We ran MS1 on Ni3Sb (P63/mmc) (under 20 GPa pressure) and found that its density of states within about 0.2 eV of the Fermi level is 0.641 states/eV per atom.
When MnPdSeS3 (Cm) (+0.8% uniaxial strain along [010]) is calculated with HSE06, the largest spin moment on one atom is 3.564 μB.